| Compound | Space group | Method | E_form [eV/atom] |
|---|---|---|---|
| Bi3 In3 Zr10 | P6̄2m | DFT (r2SCAN) | -0.43 |